Calculated properties

crystal  case  theory  shortest O-In bond length between adsorbate and surface [angstrom]  shortest Ti-O bond length between adsorbate and surface [angstrom]  largest change in Ti-O bond length on adsorption [angstrom]  largest change in C-O bond length on adsorption [angstrom]
Ti(OiPr)4 adsorbed on hydroxylated bixbyite In2O3(111), with 3.4 bridging OH per nm²  coverage 0.56 per nm², intact  r²SCAN+rVV10  2.35  2.00  0.102  0.022